Simulation summary

compound	space group	system	functional	remark	result
WSiC2	P63mc, #186	uniaxial [11-20] strain of -1.5%	optB88-vdW	-	mean density of states in a window of roughly ±0.2 eV centred on E_F 0.366 states/eV per atom
TiSSe	-	ultrathin sheet, in the unit cell of MoSSe	GGA-PBEsol	-	mean density of states in a window of roughly ±0.2 eV centred on E_F 0.443 states/eV per atom
Ti3GaN4	P3m1, #156	-	GGA-PBEsol	-	mean density of states in a window of roughly ±0.2 eV centred on E_F 0.604 states/eV per atom
TaW2MoP4	Cm, #8	(001) in-plane biaxial strain of +1.6%	GGA-PBE	-	mean density of states in a window of roughly ±0.2 eV centred on E_F 0.456 states/eV per atom
SnWSe4	P2/m, #10	at a pressure of 4 GPa	r2SCAN+rVV10	-	mean density of states in a window of roughly ±0.2 eV centred on E_F 0.372 states/eV per atom
antiperovskite MgCo3C	Pm-3m, #221	-	TPSS	-	mean density of states in a window of roughly ±0.2 eV centred on E_F 0.484 states/eV per atom; spin polarization near the Fermi level -55.78 %; maximum spin magnetic moment on a single atom 0.411 μ_B
Pd6Ge2Si	P-6, #174	(0001) in-plane biaxial strain of -3.6%	rSCAN	-	mean density of states in a window of roughly ±0.2 eV centred on E_F 0.224 states/eV per atom
TiMoCN	R3m, #160	-	GGA-PBE	-	mean density of states in a window of roughly ±0.2 eV centred on E_F 0.393 states/eV per atom; average Fermi velocity 5.160 10⁵ m/s
EuAu2Sn	Fm-3m, #225	(110) in-plane biaxial strain of +2.4%	GGA-PBEsol	doubtful	mean density of states in a window of roughly ±0.2 eV centred on E_F 1.054 states/eV per atom; spin polarization near the Fermi level 64.53 %
body-centered cubic La	-	-	GGA-PBE	-	mean density of states in a window of roughly ±0.2 eV centred on E_F 2.753 states/eV per atom; average Fermi velocity 3.049 10⁵ m/s
LaAl6	Pm-3m, #221	-	GGA-PBEsol	doubtful: the average over energy may be far from the value at the Fermi level itself, and can even change the other way	mean density of states in a window of roughly ±0.2 eV centred on E_F 2.344 states/eV per atom
ZrGeSi	C2/c, #15	uniaxial [001] strain of -3.6%	GGA-PBEsol	-	mean density of states in a window of roughly ±0.2 eV centred on E_F 0.313 states/eV per atom; strain-induced change in total energy 21.00 meV atom⁻¹; applied uniaxial stress (σ > 0 for tension) -10.96 GPa
Fe3Co2O5	R-3m, #166	uniaxial [0001] strain of -1.5%	GGA-PBEsol	doubtful	mean density of states in a window of roughly ±0.2 eV centred on E_F 0.818 states/eV per atom; spin polarization near the Fermi level -82.72 %
FeSb2	I4/mcm	+1% uniaxial strain along [001], other dimensions held	GGA-PBEsol	-	mean density of states in a window of roughly ±0.2 eV centred on E_F 0.849 states/eV per atom; maximum spin magnetic moment on a single atom 1.532 μ_B; strain-induced change in total energy 1.030 meV atom⁻¹; applied uniaxial stress (σ > 0 for tension) 1.680 GPa
NbMoRu2	P4/mmm	-	GGA-PBE	-	mean density of states in a window of roughly ±0.2 eV centred on E_F 1.099 states/eV per atom
Ni7Pt	Fm-3m, #225	-	LAK	-	mean density of states in a window of roughly ±0.2 eV centred on E_F 0.926 states/eV per atom; spin polarization near the Fermi level -69.64 %; maximum spin magnetic moment on a single atom 0.951 μ_B